Calculated properties

## Ca2GaAl (Cmcm), Si substituting for Al, 1 in 8
hybrid DFT (HSE06) results
remark: doubtful: it includes the strain energy of another functional's geometry
energy of substitution: 0.19 eV

## Pd3In7 (Im-3m), Sn substituting for In (4-fold site), 1 in 28
hybrid DFT (HSE06) results
remark: doubtful: it includes the strain energy of another functional's geometry
energy of substitution: 0.14 eV

## CaCoSi (P4/nmm), Rh substituting for Co, 1 in 8
WC results
remark: doubtful: it includes the strain energy of another functional's geometry
energy of substitution: -0.81 eV

## trigonal ScNi₂B (P3₂12), Pt at the Ni position (PtNi), 1/18 substitution
BLYP results
remark: doubtful: it includes the strain energy of another functional's geometry
energy of substitution: -0.72 eV

## sodalite-type Ca₄Al₆O₁₃, Sb at the Ca position (SbCa), 1/8 substitution
PET-OMat-S (machine-learned potential) results
energy of substitution: 5.81 eV

## wurtzite-stannite Cu₂ZnSnS₄, Se at the S position (SeS) (site 1 of 3), 1/16 substitution
DFT-LDA results
remark: doubtful: it includes the strain energy of another functional's geometry
energy of substitution: 0.51 eV

## rhombohedral MgCN₂ (R-3m), Cd at the Mg position (CdMg), 1/8 substitution
r2SCAN+rVV10 results
energy of substitution: 3.17 eV

## shandite (Ni₃Pb₂S₂), Ga at the Ni position (GaNi), 1/12 substitution
optPBE-vdW results
remark: doubtful
energy of substitution: 1.08 eV

## cubic Fe₇InN₂ (Fm-3m), O at the N position (ON), 1/8 substitution
DFT (PBEsol) results
energy of substitution: -0.35 eV

## Gd2Ti2O7 (Fd-3m), P substituting for O (next to 4 Gd), 1 in 28
mBEEF results
remark: doubtful: it includes the strain energy of another functional's geometry
energy of substitution: 9.42 eV

## hexagonal TiNb₃S₆ (P6₃22), P at the S position (PS), 1/24 substitution
DFT (PBEsol) results
energy of substitution: 1.19 eV

## In2Ga3Al3P8 (Pm), Pb substituting for Al (site 2 of 3), 1 in 6
hybrid DFT (HSE06) results
remark: doubtful: it includes the strain energy of another functional's geometry
energy of substitution: 2.78 eV

## orthorhombic Cu₂HgSiS₂Se₂ (Fmm2), In at the Si position (InSi), 1/4 substitution
PET-OMat-S (machine-learned potential) results
energy of substitution: 0.22 eV

## orthorhombic Ba₃ZrTi₂O₉ (Amm2), S at the O position (SO) (next to 1 Ti), 1/18 substitution
r2SCAN+D3(BJ)-ATM results
energy of substitution: 3.46 eV

## VPd3 (Pm-3m), Pt substituting for Pd, 1 in 24
DFT (PBEsol) results
energy of substitution: -0.35 eV

## ilmenite-type CuVO₃ (R-3), In at the Cu position (In_Cu), 1/8 substitution
DFT (r2SCAN) results
energy of substitution: -1.02 eV

## tetragonal HfCuAl₂ (P4/mmm), Ti at the Hf position (TiHf), 1/8 substitution
DFT (r2SCAN) results
energy of substitution: 0.00 eV

## Mg3Cd3Se2Te4 (P3m1), Zn substituting for Mg (site 2 of 3), 1 in 9
PET-MAD-S 1.6 (machine-learned potential) results
energy of substitution: 1.07 eV

## rhombohedral SrMg₄AgZn₂ (R-3m), Cd at the Ag position (CdAg), 1/4 substitution
DFT-LDA results
remark: doubtful: it includes the strain energy of another functional's geometry
energy of substitution: 0.31 eV

## triclinic CaCu₂Sb₂O₄Se₂ (P-1), P at the Se position (PSe), 1/8 substitution
HSE06+D3(BJ) results
remark: doubtful
energy of substitution: 1.39 eV

## tetragonal AgCuAl₂Te₄ (I-4), S at the Te position (STe), 1/16 substitution
PET-OMAD-S (machine-learned potential) results
energy of substitution: -0.75 eV

## tetragonal SrRuO₃ (I4/mcm), Ge at the O position (GeO) (6-fold site), 1/24 substitution
DFT (PBEsol) results
energy of substitution: 6.29 eV

## monoclinic Zr₂Ta₂WC₅ (C2/m), Hf at the Zr position (HfZr), 1/6 substitution
r2SCAN+D3(BJ) results
energy of substitution: -0.10 eV

## orthorhombic Zr₃AlN (Cmcm), Ti at the Zr position (TiZr) (14-fold site), 1/18 substitution
optPBE-vdW results
energy of substitution: 0.35 eV

## tetragonal Mo₄GaTe₄S₄ (I-4m2), Cl at the S position (ClS), 1/8 substitution
SevenNet-0 (machine-learned potential) results
energy of substitution: 0.06 eV

## monoclinic WAl₄ (Cm), Mo at the W position (MoW) (10-fold site), 1/6 substitution
hybrid DFT (HSE06) results
energy of substitution: -0.60 eV

## MgSiO₃ post-perovskite (Cmcm), Hf at the Mg position (HfMg), 1/12 substitution
DFT (PBEsol) results
remark: doubtful: two programs disagree under PBEsol
energy of substitution: 3.69 eV

## orthorhombic Sr₂Ag₄GaSn₃ (C222), La at the Sr position (LaSr), 1/6 substitution
PET-OMat-S (machine-learned potential) results
energy of substitution: -0.44 eV

## monoclinic KTlTe₅ (Cm), Hg at the Tl position (HgTl), 1/4 substitution
BEEF-vdW results
energy of substitution: 1.33 eV

## trigonal CsK₂Br₃ (P-3m1), S at the Br position (SBr) (next to 6 K), 1/12 substitution
hybrid DFT (HSE06) results
energy of substitution: 3.00 eV

## stannite Cu₂HgSnSe₄, Mg at the Sn position (MgSn), 1/4 substitution
DFT (r2SCAN) results
energy of substitution: -1.10 eV

## hexagonal LuCuSi (P6₃/mmc), La at the Lu position (LaLu), 1/8 substitution
SOGGA results
remark: doubtful: it includes the strain energy of another functional's geometry
energy of substitution: 0.47 eV